DFT results

ZrTi5Sn2 intermetallic (space group I4/mmm, tetragonal) by SevenNet-l3i5 (machine-learned potential) → B0 109 GPa
scandium indium nitride ScInN2 (space group P4/nmm, tetragonal) by PBEsol → B0 195 GPa